First-principles data

1. pseudobrookite Fe2TiO5: r2SCAN+U lowest optical vibration 127 cm⁻¹
2. Fe2WO6 (Pbcn): r2SCAN+U lowest optical vibration 52 cm⁻¹